Task: estimate the r2SCAN+rVV10//rev-vdW-DF2 result for Ir(Me-amd)(CO)2 adsorbed on Ir(111) precovered with 15.5 Zn per nm² (1.61 nm² cell, Me-amd: N,N'-dimethylacetamidinate) (remark: the same calculation in rev-vdW-DF2 missed its lab check on clean surfaces).
Answer: E<sub>ad</sub> (negative = bound) -1.77 eV and adsorption energy relative to that on the clean surface (positive = destabilized) 2.19 eV

Task: estimate the rev-vdW-DF2 result for Si<sub>2</sub>H<sub>6</sub> on the Ru(0001) surface at a hexafluoroacetylacetonate precoverage of 1.3 nm⁻² (1.59 nm² cell, hfac: hexafluoroacetylacetonate) (remark: this method missed its lab check on clean surfaces; an adsorbed state may be short-lived; only a state on top of the layer, and a chemisorbed one may have been missed; it may split as it lands).
Answer: E<sub>ad</sub> (negative = bound) -0.31 eV